Calculated properties

Compound; Space group; Case; Functional; Thermoelectric power at 300 K and a carrier density of 1e+18 cm⁻³ [uV/K]; Thermoelectric power at 300 K and a carrier density of 1e+19 cm⁻³ [uV/K]; Thermoelectric power at 300 K and a carrier density of 1e+20 cm⁻³ [uV/K]; Thermoelectric power at 300 K and a carrier density of 1e+21 cm⁻³ [uV/K]
SrTi(PO4)2; C2/c, monoclinic; CB electrons; HSE06+SOC; -749; -550; -352; -152